First-principles data

HfFePd6 in P4/mmm, -2.4% isotropic strain within the (001) plane; GGA-PBEsol; magnetic moment per atom 0.54 Bohr magnetons per atom
IF5 in Cmc21, at 1 GPa; r²SCAN+D3(BJ); calculated smallest direct gap 5.214 eV